Calculations on gamma-tellurium(IV) oxide (space group P2$_1$2$_1$2$_1$) with HSE06 hybrid DFT yield a net magnetization of 0.0 μB per atom.